First-principles data

r²SCAN predicts that Ba4Pa3VO12 (space group Im-3m) has a volume of 16.7 Å³ per atom.